Al6Sb5As (P-62m) by PBEsol → bulk modulus B0 69 GPa
calcium yttrium rhodium germanide CaYRh4Ge4 (Cmmm), Ir atom occupying a Rh lattice site, on 1 of 12 sublattice sites by r2SCAN+rVV10 → N(E) within ~0.4 eV of EF 0.400 states/eV per atom
Mg2YIn3 intermetallic (C2/m) by r²SCAN → lattice parameter a 4.553 Å, b 13.87 Å, lattice parameter c 4.479 Å
NaNiO6I(11-20) (P312), 7.4 Å thick film by PBEsol+DMFT → largest long-lived d-shell local moment in the paramagnetic state 1.752 Bohr magnetons, maximum equal-time d-shell moment 1.981 Bohr magnetons
hafnium titanium sulfide Hf4TiS10 (P-3m1), Nb atom occupying a Ti lattice site, on 1 of 4 sublattice sites by TM (remark: doubtful: it includes the strain energy of another functional's geometry) → substitution energy E_sub 1.00 eV
ZnMnSiO5 (P-1), Fe substituting for Mn (site 1 of 2), 1 in 4 by HSE06 (remark: not the ground state) → computed largest gap near EF 2.464 eV, computed electronic gap between occupied and empty levels 2.464 eV, net magnetic moment of the simulation cell (spin only) 13 Bohr magnetons, maximum site-projected spin moment 3.362 Bohr magnetons
wurtzite-stannite copper zinc silicon selenide, In atom occupying a Cu lattice site, on 1 of 8 sublattice sites by HSE06 → computed largest gap near EF 1.263 eV, computed electronic gap between occupied and empty levels 1.263 eV [observed: undoped Cu2ZnSiSe4 (orthorhombic, wurtzite-derived, Pmn21): band gap = 2.2 eV]
PdNi3In6 (P3m1), (11-20) surface, 4.4 Å film by PBEsol → specific surface energy 1.05 J m⁻²